DFT results

1. Mg3Mn2(CN2)5 [C2/m]: r²SCAN+rVV10 DOS effective mass of electrons m_de 2.03 m_0, hole density-of-states effective mass 3.07 m_0, minimum energy separation to the next conduction band for states near the CBM 0.07 eV, lightest principal electron mass 1.07 m_0, maximum directional electron effective mass 17.09 m_0, splitting between the spin-up and spin-down conduction band minima 0.00 eV
2. Cd(OH)Cl [R3m]: r²SCAN+rVV10 DOS effective mass of electrons m_de 0.32 m_0, hole density-of-states effective mass 8.63 m_0, minimum energy separation to the next conduction band for states near the CBM 3.90 eV, lightest principal electron mass 0.32 m_0, maximum directional electron effective mass 0.33 m_0, splitting between the spin-up and spin-down conduction band minima 0.00 eV
3. SrLaAlO4 [I4mm]: r²SCAN DOS effective mass of electrons m_de 0.70 m_0, hole density-of-states effective mass 6.19 m_0, minimum energy separation to the next conduction band for states near the CBM 1.64 eV, lightest principal electron mass 0.61 m_0, maximum directional electron effective mass 1.02 m_0, splitting between the spin-up and spin-down conduction band minima 0.00 eV
4. ordered Ge0.75Si0.25O2 [Cmmm]: r²SCAN DOS effective mass of electrons m_de 0.32 m_0, hole density-of-states effective mass 1.37 m_0, minimum energy separation to the next conduction band for states near the CBM 2.96 eV, lightest principal electron mass 0.28 m_0, maximum directional electron effective mass 0.35 m_0, splitting between the spin-up and spin-down conduction band minima 0.00 eV
5. CaO [P63/mmc]: r²SCAN DOS effective mass of electrons m_de 0.89 m_0, hole density-of-states effective mass 2.36 m_0, minimum energy separation to the next conduction band for states near the CBM 1.22 eV, lightest principal electron mass 0.43 m_0, maximum directional electron effective mass 1.14 m_0, splitting between the spin-up and spin-down conduction band minima 0.00 eV [observed: CaO (phase not stated): electron mass 0.5 m_e (700 K, Hall mobility)]
6. LiCu2Mg2Be2Al3S10 [P21]: r²SCAN DOS effective mass of electrons m_de 0.42 m_0, hole density-of-states effective mass 5.70 m_0, minimum energy separation to the next conduction band for states near the CBM 0.12 eV, lightest principal electron mass 0.36 m_0, maximum directional electron effective mass 0.52 m_0, splitting between the spin-up and spin-down conduction band minima 0.00 eV
7. BaSrCdMoO6 [P21]: r²SCAN+rVV10 DOS effective mass of electrons m_de 4.64 m_0, hole density-of-states effective mass 5.10 m_0, minimum energy separation to the next conduction band for states near the CBM 0.00 eV, lightest principal electron mass 2.54 m_0, maximum directional electron effective mass 3.47 m_0, splitting between the spin-up and spin-down conduction band minima 0.00 eV
8. La3InO6 [Cmc21]: r²SCAN+rVV10 DOS effective mass of electrons m_de 0.57 m_0, hole density-of-states effective mass 8.01 m_0, minimum energy separation to the next conduction band for states near the CBM 1.26 eV, lightest principal electron mass 0.54 m_0, maximum directional electron effective mass 0.63 m_0, splitting between the spin-up and spin-down conduction band minima 0.00 eV
9. KBiTiO4 [P21/c]: r²SCAN+rVV10 DOS effective mass of electrons m_de 2.56 m_0, hole density-of-states effective mass 4.88 m_0, minimum energy separation to the next conduction band for states near the CBM 0.00 eV, lightest principal electron mass 0.71 m_0, splitting between the spin-up and spin-down conduction band minima 0.00 eV, CB to CB+1 separation ΔE at the CBM k-point 0.00 eV
10. Sn(SO4)F2 [P21/c]: r²SCAN+rVV10 DOS effective mass of electrons m_de 0.73 m_0, hole density-of-states effective mass 4.71 m_0, minimum energy separation to the next conduction band for states near the CBM 0.53 eV, lightest principal electron mass 0.57 m_0, maximum directional electron effective mass 0.91 m_0, splitting between the spin-up and spin-down conduction band minima 0.00 eV
11. Cd(OH)F [P63mc]: r²SCAN+rVV10 DOS effective mass of electrons m_de 0.39 m_0, hole density-of-states effective mass 4.92 m_0, minimum energy separation to the next conduction band for states near the CBM 2.21 eV, lightest principal electron mass 0.36 m_0, maximum directional electron effective mass 0.47 m_0, splitting between the spin-up and spin-down conduction band minima 0.00 eV
12. La3CuSnSe7 [P63]: r²SCAN+rVV10, without spin-orbit coupling, at 300 K DOS effective mass of electrons m_de 1.28 m_0, hole density-of-states effective mass 2.11 m_0